compound & case & method & remark & distance from C to the nearest host atom [Å] & coordination number of C \\
\hline
an extra C atom in amorphous Ta4N5 & mean over cells, at the highest saddle of the easiest endless path & r²SCAN & a learned potential made the glass & 1.46 & 4.7 \\